Simulation summary

We ran r2SCAN on HSE06 geometries on substitutional Re on the Ti site (Re(Ti)) in rutile titania (charge 0, spin 3/2, about D2h symmetry, nucleus: Ti with 6 O at 1.93 to 1.99 Å, 3.57 Å from the atom with the most spin, mean of 4 alike) (remark: hardly checked against measurements for such a metal; much of the isotropic part may be the PAW potential's error; the orbital term is left out, and may be large; in a test radical the isotropic part was over 25% off the all-electron value) and found that its A_iso(⁴⁷Ti) is -1.27 MHz.